Simulation summary

Crystal; Case; Method; Remark; Result
the reaction cyclo[C(C(C)(CH2))CHCHC(CO)CHCH]* → cyclo[C(CC)CHCHC(CO)CHCH]* + CH2* on Ru(10-11); -; harmonic transition-state theory on rev-vdW-DF2; this method missed its lab check on barriers; "base-10 logarithm of the forward reaction rate constant in s⁻¹ at 200 °C 3.8; base-10 logarithm of the forward reaction rate constant in s⁻¹ at 300 °C 5.5; base-10 logarithm of the forward reaction rate constant in s⁻¹ at 400 °C 6.7; log10 of the reverse rate constant in s⁻¹ at 300 °C, per site at unit coverages 5.3"
the reaction TiCl* + H* → Ti* + HCl* on Si/Ti-terminated C54-TiSi2(131) (axes a < b < c); -; harmonic transition-state theory on optB88-vdW//rev-vdW-DF2; "the same calculation in rev-vdW-DF2 missed its lab check on barriers; freeing the products takes more than this barrier; no saddle, and the path may rise further; a reactant or product has no intact minimum"; "base-10 logarithm of the per-site forward rate constant in s⁻¹ at 200 °C and unit coverages -9.1; base-10 logarithm of the per-site forward rate constant in s⁻¹ at 300 °C and unit coverages -5.1; base-10 logarithm of the per-site forward rate constant in s⁻¹ at 400 °C and unit coverages -2.3"
reaction Ta(N(CH3)2)(NH2)* → Ta(N(CH3)2)* + NH2* on N-terminated ε-TaN(10-11); -; harmonic transition-state theory on r2SCAN+rVV10//rev-vdW-DF2; the same calculation in rev-vdW-DF2 missed its lab check on barriers; "base-10 logarithm of the forward reaction rate constant in s⁻¹ at 200 °C 3.7; base-10 logarithm of the forward reaction rate constant in s⁻¹ at 300 °C 5.3; base-10 logarithm of the forward reaction rate constant in s⁻¹ at 400 °C 6.5; log10 of the reverse rate constant in s⁻¹ at 300 °C, per site at unit coverages 3.6"
loss of one F atom from adsorbed AlF2I to the Al/Ni-terminated NiAl(110) surface, leaving AlFI* and F*; -; harmonic transition-state theory on r2SCAN+rVV10//rev-vdW-DF2; "the same calculation in rev-vdW-DF2 missed its lab check on barriers; a bond is so stretched that an adsorbate may be little more than its pieces"; "base-10 logarithm of the forward reaction rate constant in s⁻¹ at 200 °C 2.6; base-10 logarithm of the forward reaction rate constant in s⁻¹ at 300 °C 4.3; base-10 logarithm of the forward reaction rate constant in s⁻¹ at 400 °C 5.5"
the reaction Rh(EtCp)(chd)* + O* → Rh(chd)* + cyclo[C(CH2CH3)(O)CHCHCHCH]* on Rh(211); chd: 1,3-cyclohexadiene; harmonic transition-state theory on r2SCAN+rVV10//rev-vdW-DF2; "the same calculation in rev-vdW-DF2 missed its lab check on barriers; a much lower path may exist; only an estimate, as no saddle converged; the slab's lower magnetic state isn't used"; "base-10 logarithm of the per-site forward rate constant in s⁻¹ at 200 °C and unit coverages -15.7; base-10 logarithm of the per-site forward rate constant in s⁻¹ at 300 °C and unit coverages -10.6; base-10 logarithm of the per-site forward rate constant in s⁻¹ at 400 °C and unit coverages -7.0; log10 of the reverse rate constant in s⁻¹ at 300 °C, per site at unit coverages -15.0"
SiH3N(CH3)2* → N(CH3)2* + SiH3* step on the Ni-terminated (100) facet of δ-Ni2Si, indexed with b < a < c; -; harmonic transition-state theory on optB88-vdW//rev-vdW-DF2; "the same calculation in rev-vdW-DF2 missed its lab check on barriers; it probably has a faster way to split"; "base-10 logarithm of the forward reaction rate constant in s⁻¹ at 200 °C 3.4; base-10 logarithm of the forward reaction rate constant in s⁻¹ at 300 °C 5.1; base-10 logarithm of the forward reaction rate constant in s⁻¹ at 400 °C 6.3; log10 of the reverse rate constant in s⁻¹ at 300 °C, per site at unit coverages 3.7; log10 of the reaction probability per gas-surface collision at 300 °C 0.0"
the reaction CH3CNHCH3* → CH3CNHCH2* + H* on Ir(111); -; harmonic transition-state theory on optB88-vdW//rev-vdW-DF2; the same calculation in rev-vdW-DF2 missed its lab check on barriers; "base-10 logarithm of the forward reaction rate constant in s⁻¹ at 200 °C 4.6; base-10 logarithm of the forward reaction rate constant in s⁻¹ at 300 °C 6.3; base-10 logarithm of the forward reaction rate constant in s⁻¹ at 400 °C 7.4; log10 of the reverse rate constant in s⁻¹ at 300 °C, per site at unit coverages 3.4"
the reaction CH3CH2CC* → CH3CHCC* + H* on Co/Si-terminated CoSi2(110); -; harmonic transition-state theory on rev-vdW-DF2; this method missed its lab check on barriers; "base-10 logarithm of the forward reaction rate constant in s⁻¹ at 200 °C 4.8; base-10 logarithm of the forward reaction rate constant in s⁻¹ at 300 °C 6.1; base-10 logarithm of the forward reaction rate constant in s⁻¹ at 400 °C 7.0; log10 of the reverse rate constant in s⁻¹ at 300 °C, per site at unit coverages 8.5"
elementary step BHN(CH3)2* + * → N(CH3)2* + BH* on Mo(110); -; harmonic transition-state theory on optB88-vdW//rev-vdW-DF2; the same calculation in rev-vdW-DF2 missed its lab check on barriers; "base-10 logarithm of the forward reaction rate constant in s⁻¹ at 200 °C -0.6; base-10 logarithm of the forward reaction rate constant in s⁻¹ at 300 °C 1.8; base-10 logarithm of the forward reaction rate constant in s⁻¹ at 400 °C 3.5; log10 of the reverse rate constant in s⁻¹ at 300 °C, per site at unit coverages 4.9"
I abstraction from CuI* by Al(CH3CH(CH2)CH3)3* to produce Cu* and Al(CH3CH(CH2)CH3)3I* on the Al-terminated θ-CuAl2(001) slab; -; harmonic transition-state theory on RPBE//rev-vdW-DF2; "only an estimate, as no saddle converged; further bonds break past the saddle"; "base-10 logarithm of the per-site forward rate constant in s⁻¹ at 200 °C and unit coverages -7.6; base-10 logarithm of the per-site forward rate constant in s⁻¹ at 300 °C and unit coverages -4.3; base-10 logarithm of the per-site forward rate constant in s⁻¹ at 400 °C and unit coverages -1.9"
AlH3I* + TiI3* → TiHI3* + AlH2I* step on the (110) surface of Al3Ti with Al termination; -; harmonic transition-state theory on optB88-vdW//rev-vdW-DF2; the same calculation in rev-vdW-DF2 missed its lab check on barriers; "base-10 logarithm of the per-site forward rate constant in s⁻¹ at 200 °C and unit coverages 10.7; base-10 logarithm of the per-site forward rate constant in s⁻¹ at 300 °C and unit coverages 11.1; base-10 logarithm of the per-site forward rate constant in s⁻¹ at 400 °C and unit coverages 11.3; log10 of the reverse rate constant in s⁻¹ at 300 °C, per site at unit coverages 8.3"
reaction of adsorbed Zn(C2H5) with adsorbed H to form adsorbed Zn and adsorbed C2H6 on Co(0001); -; harmonic transition-state theory on rev-vdW-DF2; this method missed its lab check on barriers; "base-10 logarithm of the per-site forward rate constant in s⁻¹ at 200 °C and unit coverages -2.6; base-10 logarithm of the per-site forward rate constant in s⁻¹ at 300 °C and unit coverages 0.1; base-10 logarithm of the per-site forward rate constant in s⁻¹ at 400 °C and unit coverages 2.1; log10 of the reverse rate constant in s⁻¹ at 300 °C, per site at unit coverages -0.5"
reaction Ti(N(CH3)2)3(Cp)* + H* → Ti(N(CH3)2)3* + CpH* on Al-terminated γ-TiAl(110); -; harmonic transition-state theory on RPBE//rev-vdW-DF2; "may include the slab's own magnetism; the program warned about an electronic state; only an estimate, as no saddle converged"; "base-10 logarithm of the per-site forward rate constant in s⁻¹ at 200 °C and unit coverages -11.0; base-10 logarithm of the per-site forward rate constant in s⁻¹ at 300 °C and unit coverages -6.7; base-10 logarithm of the per-site forward rate constant in s⁻¹ at 400 °C and unit coverages -3.7; log10 of the reverse rate constant in s⁻¹ at 300 °C, per site at unit coverages -8.5"
elementary step HF* + O* → OH* + F* on tetragonal WSi2(112) with Si termination; -; harmonic transition-state theory on r2SCAN+rVV10//rev-vdW-DF2; "the same calculation in rev-vdW-DF2 missed its lab check on barriers; the surface itself rearranges; a lower minimum lies just before the saddle; the saddle is mainly another motion than the bond's breaking"; "base-10 logarithm of the per-site forward rate constant in s⁻¹ at 200 °C and unit coverages 13.0; base-10 logarithm of the per-site forward rate constant in s⁻¹ at 300 °C and unit coverages 12.8; base-10 logarithm of the per-site forward rate constant in s⁻¹ at 400 °C and unit coverages 12.6"
loss of one H atom from adsorbed CH2OH to the Co/Si-terminated CoSi(100) surface, leaving CHOH* and H*; -; harmonic transition-state theory on r2SCAN+rVV10//rev-vdW-DF2; "the same calculation in rev-vdW-DF2 missed its lab check on barriers; the slab's lower magnetic state isn't used"; "base-10 logarithm of the forward reaction rate constant in s⁻¹ at 200 °C 8.7; base-10 logarithm of the forward reaction rate constant in s⁻¹ at 300 °C 9.5; base-10 logarithm of the forward reaction rate constant in s⁻¹ at 400 °C 10.1; log10 of the reverse rate constant in s⁻¹ at 300 °C, per site at unit coverages 10.7"
surface reaction CH2CH_ads → CH2_ads + CH_ads on tetragonal MoSi2(112), Si termination; -; harmonic transition-state theory on rev-vdW-DF2; "this method missed its lab check on barriers; the surface itself rearranges"; "base-10 logarithm of the forward reaction rate constant in s⁻¹ at 200 °C 5.3; base-10 logarithm of the forward reaction rate constant in s⁻¹ at 300 °C 6.4; base-10 logarithm of the forward reaction rate constant in s⁻¹ at 400 °C 7.1; log10 of the reverse rate constant in s⁻¹ at 300 °C, per site at unit coverages 4.2"
elementary step CH2CC* + * → CH2* + C2* on Cu(111); -; harmonic transition-state theory on rev-vdW-DF2; this method missed its lab check on barriers; "base-10 logarithm of the forward reaction rate constant in s⁻¹ at 200 °C -8.2; base-10 logarithm of the forward reaction rate constant in s⁻¹ at 300 °C -4.5; base-10 logarithm of the forward reaction rate constant in s⁻¹ at 400 °C -1.9; log10 of the reverse rate constant in s⁻¹ at 300 °C, per site at unit coverages 6.9"
scission of CH3NCCH2* into CH2CNCH2* and H* on the (011) face of IrSi terminated by Si (axes b < a < c); -; harmonic transition-state theory on rev-vdW-DF2; this method missed its lab check on barriers; "base-10 logarithm of the forward reaction rate constant in s⁻¹ at 200 °C -0.6; base-10 logarithm of the forward reaction rate constant in s⁻¹ at 300 °C 1.7; base-10 logarithm of the forward reaction rate constant in s⁻¹ at 400 °C 3.3; log10 of the reverse rate constant in s⁻¹ at 300 °C, per site at unit coverages 7.3; log10 of the reaction probability per gas-surface collision at 300 °C 0.0"
SiF2I* dissociation to SiF2* and I* on NiSi(010) with mixed Ni/Si termination (indexed with b < a < c); -; harmonic transition-state theory on optB88-vdW//rev-vdW-DF2; the same calculation in rev-vdW-DF2 missed its lab check on barriers; "base-10 logarithm of the forward reaction rate constant in s⁻¹ at 200 °C 10.5; base-10 logarithm of the forward reaction rate constant in s⁻¹ at 300 °C 10.9; base-10 logarithm of the forward reaction rate constant in s⁻¹ at 400 °C 11.1; log10 of the reverse rate constant in s⁻¹ at 300 °C, per site at unit coverages 6.2"
the reaction COH* → OH* + C* on Si-terminated NbSi2(10-12); -; harmonic transition-state theory on r2SCAN+rVV10//rev-vdW-DF2; the same calculation in rev-vdW-DF2 missed its lab check on barriers; "base-10 logarithm of the forward reaction rate constant in s⁻¹ at 200 °C 5.4; base-10 logarithm of the forward reaction rate constant in s⁻¹ at 300 °C 6.7; base-10 logarithm of the forward reaction rate constant in s⁻¹ at 400 °C 7.6; log10 of the reverse rate constant in s⁻¹ at 300 °C, per site at unit coverages -5.4"
surface reaction Al(CH3CH(CH2)CH3)2(ads) → Al(CH3CH(CH2)CH3)(ads) + CH3CH(CH2)CH3(ads) on CoAl(110) with Al/Co termination; -; harmonic transition-state theory on optB88-vdW//rev-vdW-DF2; the same calculation in rev-vdW-DF2 missed its lab check on barriers; "base-10 logarithm of the forward reaction rate constant in s⁻¹ at 200 °C 9.0; base-10 logarithm of the forward reaction rate constant in s⁻¹ at 300 °C 9.7; base-10 logarithm of the forward reaction rate constant in s⁻¹ at 400 °C 10.2; log10 of the reverse rate constant in s⁻¹ at 300 °C, per site at unit coverages 8.0"
dissociation of adsorbed TaI into adsorbed Ta and I on Al-terminated Al3Ta(110); -; harmonic transition-state theory on optB88-vdW//rev-vdW-DF2; the same calculation in rev-vdW-DF2 missed its lab check on barriers; "base-10 logarithm of the forward reaction rate constant in s⁻¹ at 200 °C 3.5; base-10 logarithm of the forward reaction rate constant in s⁻¹ at 300 °C 5.0; base-10 logarithm of the forward reaction rate constant in s⁻¹ at 400 °C 6.1; log10 of the reverse rate constant in s⁻¹ at 300 °C, per site at unit coverages 10.7"
dissociation of adsorbed N(CH3)3 into adsorbed CH3N(CH2)CH3 and H on Pt(111); -; harmonic transition-state theory on rev-vdW-DF2; this method missed its lab check on barriers; "base-10 logarithm of the forward reaction rate constant in s⁻¹ at 200 °C 8.5; base-10 logarithm of the forward reaction rate constant in s⁻¹ at 300 °C 9.7; base-10 logarithm of the forward reaction rate constant in s⁻¹ at 400 °C 10.5; log10 of the reverse rate constant in s⁻¹ at 300 °C, per site at unit coverages 7.5; log10 of the reaction probability per gas-surface collision at 300 °C 0.0"
Mo(NH)Br2* rearrangement to Mo(HBr)NBr* over Mo/N-terminated β-Mo2N(001); -; harmonic transition-state theory on rev-vdW-DF2; this method missed its lab check on barriers; "base-10 logarithm of the forward reaction rate constant in s⁻¹ at 200 °C -10.5; base-10 logarithm of the forward reaction rate constant in s⁻¹ at 300 °C -6.1; base-10 logarithm of the forward reaction rate constant in s⁻¹ at 400 °C -3.1; log10 of the reverse rate constant in s⁻¹ at 300 °C 7.2"
AlBr* dissociation to Al* and Br* on the W(110) surface; -; harmonic transition-state theory on RPBE//rev-vdW-DF2; an earlier saddle may be higher; "base-10 logarithm of the forward reaction rate constant in s⁻¹ at 200 °C 5.4; base-10 logarithm of the forward reaction rate constant in s⁻¹ at 300 °C 6.6; base-10 logarithm of the forward reaction rate constant in s⁻¹ at 400 °C 7.4; log10 of the reverse rate constant in s⁻¹ at 300 °C, per site at unit coverages 7.6; log10 of the reaction probability per gas-surface collision at 300 °C 0.0"